Simulation summary

Ba2MnIF5 (P21/m) / r2SCAN meta-GGA / net magnetization 0.00 μB per atom
Cu$_2$GeS$_3$ (copper germanium sulfide) (P3$_1$, no. 144) / r2SCAN meta-GGA / net magnetization 0.00 μB per atom
Pb$_3$Ti$_4$F$_{18}$ (R$\bar{3}$, no. 148) / r2SCAN meta-GGA / theoretical density 5.05 g/cc / E$_{compound}$ − E$_{competing}$ phases 69 meV per atom / cohesive energy (E$_{coh}$) 4.92 eV/atom
Ho$_3$AlS$_6$ (R3, no. 146) / r2SCAN meta-GGA / theoretical density 5.22 g/cc
CaNp$_2$B$_6$ (P6/mmm, no. 191) / r2SCAN meta-GGA / rigidity modulus 123.3 GPa / Young's modulus 285 GPa
CaBe$_2$AsP (P$\bar{3}$m1, no. 164) / r2SCAN meta-GGA / calculated E$_{gap}$ 0.79 eV
Mn$_2$MoO$_4$ (C2/c, no. 15) / r2SCAN+U / E$_f$ -2.00 eV/atom
Al$_3$VO$_6$ (R32, no. 155) / r2SCAN+U / calculated E$_{gap}$ 1.26 eV
LaIrGe (P2$_1$3, no. 198) / r2SCAN meta-GGA / net magnetization 0.00 μB per atom
ScZrAl$_2$ (P4/mmm, no. 123) / r2SCAN meta-GGA / theoretical density 4.11 g/cc / cohesive energy (E$_{coh}$) 4.68 eV/atom / N(E$_F$) 0.71 per eV per atom
ordered AgTe$_{0.5}$S$_{1.5}$ (P$\bar{1}$, no. 2) / HSE06 hybrid DFT / calculated minimum vertical gap between the valence and conduction bands 1.28 eV
sodium cobalt oxide NaCo4O5 (Pm) / r2SCAN+U / E$_f$ -1.32 eV/atom
Fe$_3$GaTe$_2$ (FGaT) (P6$_3$/mmc, no. 194) / DFT (PBE) / theoretical density 6.62 g/cc / E$_{compound}$ − E$_{competing}$ phases 25 meV per atom / cohesive energy (E$_{coh}$) 3.84 eV/atom / N(E$_F$) 0.44 per eV per atom
Ta$_2$ReCo (Fm$\bar{3}$m, no. 225), NSP calculation / r2SCAN meta-GGA / bulk modulus B$_0$ 264 GPa
KLaAl2Si2 (P-3m1) / r2SCAN meta-GGA / E$_f$ -0.38 eV/atom
NiGeS (Pca2$_1$, no. 29) / r2SCAN+rVV10 / atomic volume 14.6 Å3/atom
Na$_2$MnBr$_4$ (Cmmm, no. 65) / r2SCAN+U+rVV10 / site magnetic moment (max.) 4.58 μ_B / μ$_{0M}$ 0.00 T / energy of the lowest non-ferromagnetic order relative to the ferromagnetic state -1 meV per magnetic atom
RaAg2S2 (I4/mmm) / HSEsol / net magnetization 0.00 μB per atom
CsAs4F13 (I-4) / DFT (PBE) / theoretical density 3.30 g/cc / E$_{compound}$ − E$_{competing}$ phases -12 meV per atom / cohesive energy (E$_{coh}$) 3.79 eV/atom
TiNbO$_4$ (I$\bar{4}$m2, no. 119) / r2SCAN meta-GGA / calculated E$_{gap}$ 0.00 eV
ordered HfBr$_{1.5}$Cl$_{1.5}$ (P$\bar{6}$2m, no. 189) / r2SCAN+rVV10 / net magnetization 0.00 μB per atom
CoPdAs (P$\bar{6}$2m, no. 189) / r2SCAN meta-GGA / net magnetization 0.00 μB per atom
MnIrP (Pnma, no. 62) / r2SCAN meta-GGA / E$_f$ -0.61 eV/atom
KMnHP$_3$O$_{10}$ (P$\bar{1}$, no. 2) / r2SCAN+U / theoretical density 2.74 g/cc / E$_{compound}$ − E$_{competing}$ phases -5 meV per atom